First-principles data

According to r²SCAN+rVV10 with HSE06 band edges, a Nb2B3(010) (Cmcm) contact on AlN(10-10) (P63mc) (remark: this method failed a lab check: a barrier's change between two metals on one substrate) has a Schottky barrier to the conduction band of 2.13 eV and a Schottky barrier to the valence band of 3.52 eV.